S at the Σ27 (115)[1-10] symmetric tilt grain boundary in fcc Cu, substitutional at Cu site, 3.01 solute atoms/nm² by r2SCAN (remark: may depend on the cell's size; the solute changed the boundary's structure) => nearest-neighbor S-Cu distance (shortest) 2.32 Å, minimum S-S internuclear distance 2.53 Å, sulfur solute charge by Bader partitioning -0.54 e, GB expansion along the plane normal, referenced to the clean GB 0.44 Å